We ran transition-state theory on rev-vdW-DF2//r2SCAN+rVV10 on pentakis(dimethylamido)tantalum adsorbed on a full inhibitor layer of bis(dimethylamino)dimethylsilane (bound by SiMe2(NMe2)2 → SiC4H12N* + C2H6N*; 1.3 per nm²), less one molecule per cell, on bare c-TaN(100) (distorted) (1.54 nm² cell, gas at 10 Pa) (remark: not checked against measurements; its electronic state is in doubt; the ideal slab's distortion is peculiar to this cell; with estimated vibrations) and found that its log10 θ<sub>eq</sub> of the intact molecule at 250 °C, neglecting reactions is -5.2.

When MoCl5 adsorbed on a full inhibitor layer of bis(dimethylamino)dimethylsilane (bound by SiMe2(NMe2)2 + H* → SiC4H12N* + C2H7N; 2.0 per nm²), less one molecule per cell, on amorphous MoO<sub>3</sub> slab with a surface OH density of 4.1 per nm², modeling the native oxide on molybdenum (1.46 nm² cell, gas at 10 Pa) is calculated with transition-state theory on r2SCAN+rVV10 (remark: not checked against measurements; it binds more strongly between the inhibitors; one patch of a glass that a learned potential made; rates may be too high at low temperature; with estimated vibrations), the log10 θ<sub>eq</sub> of the intact molecule at 400 °C, neglecting reactions is -2.9.

When diethylzinc adsorbed on a full inhibitor layer of aniline (bound by aniline + OH* → C6H6N* + H2O; 4.2 per nm²) on a-HfO<sub>2</sub> with a surface OH coverage of 6.7 per nm² (1.19 nm² cell, gas at 10 Pa) is calculated with transition-state theory on r2SCAN+rVV10 (remark: not checked against measurements; one patch of a glass that a learned potential made; with estimated vibrations), the log10 θ<sub>eq</sub> of the intact molecule at 250 °C, neglecting reactions is -7.8.

When trihydrido(trimethylamine)aluminium adsorbed on a full inhibitor layer of (dimethylamino)trimethylsilane (bound by SiMe3(NMe2) + H* → SiC3H9* + C2H7N; 0.7 per nm²) on methylated a-SiO<sub>2</sub> slab modeling SiOCH, bearing 2.8 Si-CH<sub>3</sub> groups and 1.4 OH groups per nm² (1.45 nm² cell, gas at 10 Pa) is calculated with transition-state theory on optB88-vdW//r2SCAN+rVV10 (remark: not checked against measurements; one patch of a glass that a learned potential made; the slab may have a lower form; with estimated vibrations), the log10 θ<sub>eq</sub> of the intact molecule at 250 °C, neglecting reactions is -6.3.

When dicarbonyl(cyclopentadienyl)(ethyl)ruthenium adsorbed on a full inhibitor layer of acetylacetone (enol) (bound by Hacac → C5H7O2* + ½ H2; 3.4 per nm²) on clean TiN(100) (1.78 nm² cell, gas at 10 Pa) is calculated with transition-state theory on r2SCAN+rVV10 (remark: not checked against measurements; its electronic state is in doubt; with estimated vibrations), the log10 θ<sub>eq</sub> of the intact molecule at 250 °C, neglecting reactions is -9.7.

We ran transition-state theory on rev-vdW-DF2//r2SCAN+rVV10 on MoO2Br2 adsorbed on a full inhibitor layer of bis(dimethylamino)dimethylsilane (bound by SiMe2(NMe2)2 → SiC4H12N* + C2H6N*; 1.3 per nm²) on pristine W(110) (1.48 nm² cell, gas at 10 Pa) (remark: not checked against measurements; with estimated vibrations) and found that its log10 θ<sub>eq</sub> of the intact molecule at 400 °C, neglecting reactions is -8.4.

We ran transition-state theory on HSE06-D3(BJ)//r2SCAN+rVV10 on H2 adsorbed on amorphous WO<sub>3</sub> with 4.1 OH·nm⁻² representing the native oxide on tungsten, following the surface reaction O-H* + MoCl<sub>5</sub> → O-MoCl<sub>4</sub>* + HCl (1.46 nm² cell, gas at 10 Pa) (remark: not checked against measurements; one patch of a glass that a learned potential made; the precursor's own reaction is doubtful) and found that its log10 θ<sub>eq</sub> of the intact molecule at 250 °C, neglecting reactions is -6.5.

When MoF6 adsorbed on a full inhibitor layer of ethanol (bound by EtOH → C2H5O* + ½ H2; 5.9 per nm²), less one molecule per cell, on pristine Mo(110) (1.54 nm² cell, gas at 10 Pa) is calculated with transition-state theory on optB88-vdW//r2SCAN+rVV10 (remark: not checked against measurements; the inhibitors move aside, over an unknown barrier; the reference layer relaxed to a lower form; with estimated vibrations), the log10 θ<sub>eq</sub> of the intact molecule at 400 °C, neglecting reactions is 0.0.

When bis(cyclopentadienyl)cobalt adsorbed on a full inhibitor layer of acetic acid (bound by AcOH → C2H3O2* + ½ H2; 6.8 per nm²), less one molecule per cell, on pristine Co(0001) (1.47 nm² cell, gas at 10 Pa) is calculated with transition-state theory on optB88-vdW//r2SCAN+rVV10 (remark: not checked against measurements; its electronic state is in doubt; the inhibitors move aside, over an unknown barrier; with estimated vibrations), the log10 θ<sub>eq</sub> of the intact molecule at 250 °C, neglecting reactions is -4.6.

When tetrakis(dimethylamido)hafnium adsorbed on β-Si<sub>3</sub>N<sub>4</sub>(0001) (surface coverage per nm²: 6.0 Cl, 6.0 NH) (1.50 nm² cell, gas at 10 Pa) is calculated with transition-state theory on optB88-vdW//r2SCAN+rVV10 (remark: not checked against measurements), the log10 θ<sub>eq</sub> of the intact molecule at 250 °C, neglecting reactions is -8.5.

We ran transition-state theory on optB88-vdW//r2SCAN+rVV10 on tricarbonyl(trimethylenemethane)ruthenium adsorbed on a full inhibitor layer of (dimethylamino)dimethyl(octyl)silane (bound by SiMe2(nOct)(NMe2) → SiC12H28N* + ½ H2; 1.3 per nm²), less one molecule per cell, on bare Cu(111) (1.48 nm² cell, gas at 10 Pa) (remark: not checked against measurements; with estimated vibrations) and found that its log10 θ<sub>eq</sub> of the intact molecule at 250 °C, neglecting reactions is -7.0.

We ran transition-state theory on ωB97M-V//r2SCAN+rVV10 on diethylzinc adsorbed on a full inhibitor layer of aniline (bound by aniline + OH* → C6H6N* + H2O; 4.5 per nm²), less one molecule per cell, on a-Al<sub>2</sub>O<sub>3</sub> with a surface OH coverage of 7.2 per nm² (1.11 nm² cell, gas at 10 Pa) (remark: not checked against measurements; crowded by its periodic images; one patch of a glass that a learned potential made; the slab has a lower form; with estimated vibrations) and found that its log10 θ<sub>eq</sub> of the intact molecule at 250 °C, neglecting reactions is -7.3.

We ran transition-state theory on optB88-vdW//r2SCAN+rVV10 on bis(ethylcyclopentadienyl)ruthenium adsorbed on a full inhibitor layer of 1-hexene (bound by BuCHCH2 → C6H11* + ½ H2; 4.4 per nm²) on pristine Ru(0001) (1.57 nm² cell, gas at 10 Pa) (remark: not checked against measurements; with estimated vibrations) and found that its log10 θ<sub>eq</sub> of the intact molecule at 250 °C, neglecting reactions is -6.1.

When MoO2Cl2 adsorbed on a full inhibitor layer of aniline (bound by aniline + OH* → C6H6N* + H2O; 4.9 per nm²), less one molecule per cell, on wurtzite-phase ZnO(0001) hydroxylated to a coverage of 5.6 bridge-bonded OH per nm² (1.44 nm² cell, gas at 10 Pa) is calculated with transition-state theory on r2SCAN+rVV10 (remark: not checked against measurements; the polar slab has an unscreened field; with estimated vibrations), the log10 θ<sub>eq</sub> of the intact molecule at 400 °C, neglecting reactions is -10.2.

When MoO2Cl2 adsorbed on a full inhibitor layer of aniline (bound by aniline → C6H6N* + H*; 3.6 per nm²) on clean CoSi<sub>2</sub>(111) terminated by a Si-Co-Si trilayer (1.10 nm² cell, gas at 10 Pa) is calculated with transition-state theory on rev-vdW-DF2//r2SCAN+rVV10 (remark: not checked against measurements; with estimated vibrations), the log10 θ<sub>eq</sub> of the intact molecule at 400 °C, neglecting reactions is -9.5.

We ran transition-state theory on optB88-vdW//r2SCAN+rVV10 on HfCl4 adsorbed on bare tetragonal W<sub>2</sub>N(001) (β-Mo<sub>2</sub>N structure type) (1.46 nm² cell, gas at 10 Pa) (remark: not checked against measurements; its electronic state is in doubt; the slab has a lower form) and found that its log10 θ<sub>eq</sub> of the intact molecule at 250 °C, neglecting reactions is 0.0.